{"formula": "diamond (C)", "case": "substitutional Te (Te_C), charge +1, 1 unpaired electron", "xc": "r²SCAN", "displacement of Te from the lattice site [Å]": 0.15}